Computed values

- Al2C2Nb3W (P3m1), neutral W interstitial, 32-atom supercell: DFT-r2SCAN max. displacement of host atoms 1.757 Å